Computed values

WC predicts that Co<sub>2</sub>SrAs<sub>2</sub> in I4/mmm (remark: doubtful: it includes the strain energy of another functional's geometry) has a formation energy of -0.63 eV per atom. r2SCAN+D3(BJ) gives Zn2SnTe4 in I-4 a formation energy of -0.36 eV per atom. HSE predicts that SnMgAgNaS<sub>4</sub> in I-4 (remark: doubtful: it includes the strain energy of another functional's geometry) has a formation energy of -0.86 eV per atom. TM predicts that NiAuTe<sub>2</sub> in R-3m (remark: doubtful: it includes the strain energy of another functional's geometry) has a formation energy of -0.05 eV per atom. HSE predicts that Lu2AgC in R-3m has a formation energy of -0.32 eV per atom. r²SCAN gives Al<sub>2</sub>Sc<sub>3</sub>YN<sub>6</sub> in P2/m a formation energy of -1.69 eV per atom. LDA predicts that Ga<sub>4</sub>NiMn<sub>3</sub>Lu<sub>2</sub> in C222 (remark: not the ground state; doubtful: it includes the strain energy of another functional's geometry) has a formation energy of -0.25 eV per atom. HSE predicts that Zr2WMo3 in R-3m has a formation energy of -0.12 eV per atom. r²SCAN predicts that Hg<sub>2</sub>Cd<sub>3</sub>S<sub>4</sub>Te in R3m has a formation energy of -0.54 eV per atom. LDA predicts that Ir2TiAl4 in R-3m (remark: doubtful: it includes the strain energy of another functional's geometry) has a formation energy of -0.82 eV per atom. PET-OMat-S (machine-learned potential) gives ZnHgBeSe<sub>3</sub> in Imm2 a formation energy of -0.51 eV per atom. SCAN predicts that InZr<sub>3</sub>N in Pm-3m has a formation energy of -1.03 eV per atom.